Calculated properties

Task: estimate the DFT (LDA) result for monoclinic Sc2CuAgO4 (C2/m, No. 12) (remark: doubtful: it includes the strain energy of another functional's geometry).
Answer: energy relative to the composition-weighted average of ScCuO2 and ScAgO2 in their P63/mmc forms 13.65 meV per atom